Calculated properties

Cs4Mo4(TeO4)(SO4)7 (P3) by r²SCAN+U → bulk modulus 26 GPa
ScCu4P2 (P42/mnm) by DFT (r2SCAN) → density 6.47 g/cm³, energy above competing phases 6 meV/atom, cohesive energy 4.31 eV/atom, states at Fermi level 0.24 per eV per atom
Cu$_2$InGaS$_4$ (I$\bar{4}$) by r²SCAN+rVV10 → volume 19.6 Å³ per atom
Sr$_3$Ga$_3$Sn$_2$TaO$_{14}$ (P321) by hybrid DFT (HSE06) → theoretical band gap 4.49 eV
RbGa$_3$Te$_4$ (Pbam) by r²SCAN+rVV10 → elongation of the equilibrium shape 1.84, flatness of the equilibrium shape 1.04, share of the equilibrium shape on its main form of face 38 %, mean surface energy of the equilibrium shape 0.30 J/m², formation energy of a 5 nm particle -0.529 eV per atom, sphericity of the equilibrium shape 0.88
SbSiAsO$_6$ (P312) by r²SCAN+D4 → volume 10.8 Å³ per atom
(0001)-oriented Ni$_3$In$_2$Sb surface (P3m1) by the study of adsorption in HSE06+D4 (starting from r²SCAN's structures) → adsorption energy of H by HSE06+D4 -0.50 eV, adsorption energy of S by HSE06+D4 -1.10 eV, adsorption energy of H less that of S by HSE06+D4 0.60 eV
KMgSn (P4/nmm), no spin by r²SCAN+rVV10 → formation energy -0.26 eV per atom